crystal; symmetry; theory; G [GPa]; E-modulus [GPa]; Poisson ratio (ν); theoretical density [g/cm3]; bulk modulus −V(∂P/∂V) [GPa]; universal anisotropy index (5G_V/GR + KV/KR − 6)
V6Mo5Sb; Immm; DFT-r2SCAN; 81.3; 217; 0.34; 8.54; 222; 0.23